Calculated properties

When the recoil ejection of CuI from the surface of pristine Cu(111) after an uptake of 1.5 I atoms nm⁻² (collective kick of the CuI unit (shared ligands in) along the surface normal, outward, 9 Cu–Cu and 2 I–Cu bonds to the surface, Cu at −2.22 Å relative to the highest atom, 0.66 nm² cell, 0 K, one 5.343 eV trajectory) is calculated with r2SCAN molecular dynamics, the instantaneous restoring force experienced by the CuI moiety at time 248.76 fs is 0.61 eV/Å and the instantaneous restoring force experienced by the CuI moiety at time 337.05 fs is 0.23 eV/Å.